According to DFT-PBE, a two-dimensional crystal of Sn₂PbGeSe₄ has a mixing energy relative to isostructural SnGeSe₂ and SnPbSe₂ sheets of -0.533 meV/atom.